Calculated properties

At the r²SCAN with semicore states level, an In atom (bonded to 6 O at 2.10 to 2.50 Å) in a-In–Ga–Zn–O with cation ratio In:Ga:Zn = 2:1:2 (non-defective cell, melt-quench realization 7) (remark: such values missed their lab check, which had only other elements; a learned potential made the glass; the sign means little, as η is near 1) shows a ¹¹⁵In nuclear quadrupole coupling constant (C_Q) of -168 MHz.

According to DFT-r2SCAN, an In atom (bonded to 6 O; 2.94 Å from the defect) at interstitial H (charge -1; as a hydroxyl; nearest metals Zn at 2.4 Å, In at 2.6 Å, In at 2.7 Å, Zn at 2.8 Å and In at 2.9 Å) in amorphous In-Zn oxide (In:Zn = 2:1) (remark: such values missed their lab check, which had only other elements; a learned potential made the glass; it may ionize in a larger cell; metals trap two of the electrons, and in HSE06 such forms are almost never as stable as charge +1; includes a lasting rearrangement of the glass) has a ¹¹⁵In nuclear quadrupole coupling constant (C_Q) of -255 MHz and a η_Q of 0.04.

According to r²SCAN with semicore states, an In atom (bonded to 6 O at 2.05 to 2.33 Å) in indium zinc oxide (amorphous, 5 In per 1 Zn) (non-defective cell, melt-quench realization 7) (remark: such values missed their lab check, which had only other elements; a learned potential made the glass; the sign means little, as η is near 1) has a ¹¹⁵In nuclear quadrupole coupling constant (C_Q) of -173 MHz.

At the DFT-r2SCAN level, an In atom (bonded to 6 O; 2.58 Å from the defect) at interstitial H (charge -1; as a hydroxyl; nearest metals Ga at 2.4 Å, Ga at 2.5 Å, In at 2.6 Å, Ga at 2.8 Å and In at 3.2 Å) in a-In–Ga–Zn–O with cation ratio In:Ga:Zn = 2:3:1 (remark: such values missed their lab check, which had only other elements; a learned potential made the glass; the structure isn't a minimum in HSE06; metals trap two of the electrons, and in HSE06 such forms are almost never as stable as charge +1) shows a ¹¹⁵In nuclear quadrupole coupling constant (C_Q) of 131 MHz and a η_Q of 0.05.

At the HSE06 on r²SCAN geometries level, an In atom (bonded to 6 O; 2.60 Å from the defect) at interstitial H (charge +1; as a hydroxyl; nearest metals In at 2.4 Å, In at 2.6 Å, In at 2.6 Å, In at 2.8 Å and In at 2.9 Å) in indium gallium oxide (amorphous, 3 In per 1 Ga) (remark: such values missed their lab check, which had only other elements; a learned potential made the glass) shows a ¹¹⁵In nuclear quadrupole coupling constant (C_Q) of -122 MHz.

According to HSE06 on r²SCAN geometries, an In atom (bonded to 6 O; 3.84 Å from the defect) at an O vacancy holding one H (charge +1; as H on metal; the missing O was bonded to 1 In and 2 Ga; nearest metals Ga at 1.7 Å, Ga at 2.1 Å, In at 2.5 Å, Ga at 3.0 Å and Zn at 3.6 Å) in amorphous In-Ga-Zn oxide (In:Ga:Zn = 3:2:1) (remark: such values missed their lab check, which had only other elements; a learned potential made the glass) has a ¹¹⁵In nuclear quadrupole coupling constant (C_Q) of 132 MHz.

At the LAK on r²SCAN geometries level, an In atom (bonded to 5 O; 3.99 Å from the defect) at interstitial H (charge -1; as H on metal; nearest metals Ga at 1.5 Å, In at 2.0 Å, In at 2.8 Å, Ga at 3.1 Å and In at 3.5 Å) in indium gallium oxide (amorphous, 1 In per 1 Ga) (remark: such values missed their lab check, which had only other elements; a learned potential made the glass; usually not the lowest form at this charge) shows a ¹¹⁵In nuclear quadrupole coupling constant (C_Q) of 157 MHz.

According to r²SCAN with semicore states, an In atom (bonded to 6 O at 2.13 to 2.35 Å) (the higher in coupling of 2 such) in a-In–Ga–Zn–O with cation ratio In:Ga:Zn = 4:1:1 (non-defective cell, melt-quench realization 5) (remark: such values missed their lab check, which had only other elements; a learned potential made the glass) has a ¹¹⁵In nuclear quadrupole coupling constant (C_Q) of 261 MHz.

At the HSE06 on r²SCAN geometries level, an In atom (bonded to 6 O; 3.85 Å from the defect) (the higher in coupling of 2 such) at an O vacancy (charge +2; the missing O was bonded to 2 In and 1 Zn; nearest metals Zn at 1.7 Å, In at 2.5 Å, In at 2.6 Å, In at 3.4 Å and In at 3.5 Å) in a-In–Ga–Zn–O with cation ratio In:Ga:Zn = 10:1:1 (remark: such values missed their lab check, which had only other elements; a learned potential made the glass) shows a ¹¹⁵In nuclear quadrupole coupling constant (C_Q) of 225 MHz.

According to HSE06 on r²SCAN geometries, an In atom (bonded to 6 O; 2.81 Å from the defect) at interstitial H (charge +1; as a hydroxyl; nearest metals Ga at 2.4 Å, Zn at 2.5 Å, In at 2.6 Å, In at 2.8 Å and Zn at 3.4 Å) in a-In–Ga–Zn–O with cation ratio In:Ga:Zn = 1:4:1 (remark: such values missed their lab check, which had only other elements; a learned potential made the glass; the sign means little, as η is near 1) has a ¹¹⁵In nuclear quadrupole coupling constant (C_Q) of -169 MHz.

According to LAK on r²SCAN geometries, an In atom (bonded to 5 O; to 4 O without the defect; 3.46 Å from the defect) at an O vacancy holding one H (charge -1; as H on metal; the missing O was bonded to 3 In and 1 Zn; nearest metals Zn at 2.1 Å, In at 2.3 Å, In at 2.5 Å, In at 2.5 Å and In at 2.8 Å) in low-density a-InGaZnO₄ (ρ = 5.53 g/cm³) (remark: such values missed their lab check, which had only other elements; a learned potential made the glass; it may ionize in a larger cell; metals trap two of the electrons, and in HSE06 such forms are almost never as stable as charge +1) has a ¹¹⁵In nuclear quadrupole coupling constant (C_Q) of -177 MHz.

According to DFT-r2SCAN, an In atom (bonded to 5 O; to 6 O without the defect; 2.56 Å from the defect) at an O vacancy holding one H (charge -1; as H on metal; the missing O was bonded to 2 In and 1 Zn; nearest metals In at 1.7 Å, Zn at 1.8 Å, In at 2.6 Å, Zn at 2.8 Å and In at 3.0 Å) in amorphous In-Zn oxide (In:Zn = 1:5) (remark: such values missed their lab check, which had only other elements; a learned potential made the glass; it may ionize in a larger cell; metals trap two of the electrons, and in HSE06 such forms are almost never as stable as charge +1) has a ¹¹⁵In nuclear quadrupole coupling constant (C_Q) of 251 MHz and a η_Q of 0.47.

According to DFT-r2SCAN, an In atom (bonded to 5 O; 3.28 Å from the defect) at an O vacancy (charge +2; the missing O was bonded to 5 Zn; nearest metals Zn at 2.0 Å, Zn at 2.1 Å, Zn at 2.1 Å, Zn at 2.5 Å and Zn at 2.5 Å) in indium zinc oxide (amorphous, 1 In per 2 Zn) (remark: such values missed their lab check, which had only other elements; a learned potential made the glass; includes a lasting rearrangement of the glass) has a ¹¹⁵In nuclear quadrupole coupling constant (C_Q) of -175 MHz and a η_Q of 0.28.

According to LAK on r²SCAN geometries, an In atom (bonded to 6 O at 2.08 to 2.44 Å) in a-In–Ga–Zn–O with cation ratio In:Ga:Zn = 3:1:1 (non-defective cell, melt-quench realization 8) (remark: such values missed their lab check, which had only other elements; a learned potential made the glass) has a ¹¹⁵In nuclear quadrupole coupling constant (C_Q) of -135 MHz.

According to HSE06 on r²SCAN geometries, an In atom (bonded to 7 O; 3.20 Å from the defect) at an O vacancy holding two H (charge 0; as two H on metals; the missing O was bonded to 2 Ga; nearest metals Ga at 1.7 Å, Ga at 1.9 Å, Ga at 2.6 Å, In at 3.4 Å and In at 3.5 Å) in indium gallium oxide (amorphous, 1 In per 2 Ga) (remark: such values missed their lab check, which had only other elements; a learned potential made the glass; includes a lasting rearrangement of the glass) has a ¹¹⁵In nuclear quadrupole coupling constant (C_Q) of -77 MHz.

According to LAK on r²SCAN geometries, an In atom (bonded to 5 O at 2.03 to 2.37 Å) in amorphous In2O3 (defect-free, quenched sample 6) (remark: such values missed their lab check, which had only other elements; a learned potential made the glass) has a ¹¹⁵In nuclear quadrupole coupling constant (C_Q) of -343 MHz.

At the DFT-r2SCAN level, an In atom (bonded to 6 O; 3.51 Å from the defect) at an O vacancy (charge +2; the missing O was bonded to 2 In and 1 Ga; nearest metals In at 2.2 Å, In at 2.2 Å, Ga at 2.9 Å, In at 3.1 Å and Ga at 3.2 Å) in indium gallium oxide (amorphous, 2 In per 1 Ga) (remark: such values missed their lab check, which had only other elements; a learned potential made the glass) shows a ¹¹⁵In nuclear quadrupole coupling constant (C_Q) of 150 MHz and a η_Q of 0.50.

At the LAK on r²SCAN geometries level, an In atom (bonded to 6 O at 2.08 to 2.41 Å) in amorphous In-Ga-Zn oxide (In:Ga:Zn = 2:1:3) (defect-free, quenched sample 5) (remark: such values missed their lab check, which had only other elements; a learned potential made the glass) shows a ¹¹⁵In nuclear quadrupole coupling constant (C_Q) of 180 MHz.

According to DFT-r2SCAN, an In atom (bonded to 6 O; 2.74 Å from the defect) at interstitial H (charge -1; as a hydroxyl; nearest metals In at 2.5 Å, Zn at 2.6 Å, In at 2.7 Å, In at 2.7 Å and Zn at 2.8 Å) in a-In–Ga–Zn–O with cation ratio In:Ga:Zn = 1:2:1 (remark: such values missed their lab check, which had only other elements; a learned potential made the glass; it may ionize in a larger cell; metals trap two of the electrons, and in HSE06 such forms are almost never as stable as charge +1; includes a lasting rearrangement of the glass) has a ¹¹⁵In nuclear quadrupole coupling constant (C_Q) of 94 MHz and a η_Q of 0.82.

At the LAK on r²SCAN geometries level, an In atom (bonded to 6 O at 2.14 to 2.41 Å) in amorphous In-Ga-Zn oxide (In:Ga:Zn = 2:1:1) (defect-free, quenched sample 8) (remark: such values missed their lab check, which had only other elements; a learned potential made the glass) shows a ¹¹⁵In nuclear quadrupole coupling constant (C_Q) of 216 MHz.

According to HSE06 on r²SCAN geometries, an In atom (bonded to 6 O; 3.66 Å from the defect) at an O vacancy (charge 0; the missing O was bonded to 1 In and 2 Ga; nearest metals Ga at 1.3 Å, Ga at 1.4 Å, In at 2.6 Å, Ga at 3.3 Å and In at 3.7 Å) in indium gallium oxide (amorphous, 1 In per 5 Ga) (remark: such values missed their lab check, which had only other elements; a learned potential made the glass; the sign means little, as η is near 1) has a ¹¹⁵In nuclear quadrupole coupling constant (C_Q) of 220 MHz.